Crystal	Case	Method	Remark	Thermodynamic threshold energy at 0 K [eV]
reaction TeO2(OH)(g) + e⁻ → TeO2⁺(g) + OH(g) + 2e⁻	-	ωB97M-V//ωB97X-D3(BJ)	not checked against measurements	12.37
Cl⁻ + BCl2BCl⁺ ion-pair channel of gas-phase B2Cl4 under electron impact	parent molecule: diboron tetrachloride	B2GP-PLYP-D3(BJ)//ωB97X-D3(BJ)	not checked against measurements	8.71
the gas-phase dissociative electron attachment e⁻ + RuF2Cl2 → RuFCl2 + F⁻	-	CCSD(T)//ωB97X-D3(BJ)	not checked against measurements; some of this molecule's thresholds have a large triples correction; a ground state's spin is unsure	-0.24
gas-phase EI fragmentation Ir(OH) + e⁻ → [OH]⁺ + Ir + 2e⁻	-	PBE0-D3(BJ)//ωB97X-D3(BJ)	not checked against measurements	16.17
the gas-phase dissociative ionization e⁻ + SnMe(NMe2) → SnMe⁺ + NMe2 + 2 e⁻	-	ωB97M-V//ωB97X-D3(BJ)	not checked against measurements	9.39
dissociative electron capture by gaseous NbCl5(PH3) to form the NbCl5⁻ anion and neutral PH3	-	B2GP-PLYP-D3(BJ)//ωB97X-D3(BJ)	not checked against measurements	-2.37
the gas-phase dissociative ionization e⁻ + ZnMe(SiMe3) → ZnMe + SiMe3⁺ + 2 e⁻	-	ωB97M-V//ωB97X-D3(BJ)	not checked against measurements	9.01
the gas-phase dissociative ionization e⁻ + SiHFBr → SiHF + Br⁺ + 2 e⁻	-	r²SCAN-D4//ωB97X-D3(BJ)	not checked against measurements	14.89